Simulation summary

Q: What does r²SCAN+rVV10 give for a free-standing (110) slab of tetragonal (P42/nmc) Hf0.5Zr0.5O2 with 2 cation layers (indexed on a 3.6 × 3.6 × 5.2 Å cell, Hf and Zr in alternate planes, in-plane lattice relaxed, with areas as cut, bare) (remark: not checked against measurements; the film left that phase as it relaxed, and what it became depends on the search)?
A: The bond length averaged over cation layer 1 as counted from each of the two surfaces is 2.049 Å.